Calculated properties

Calculations on BaCuPd₂F₈ in P-1 with r2SCAN+U yield a largest spin magnetic moment in an atom-centered sphere of 0.78 μB. With r²SCAN, we obtain for Mg₃Pt₃Al₂ in P6₃/mcm a shortest Al–Al bond length of 2.63 Å and a dNN(Mg–Pt) of 2.65 Å.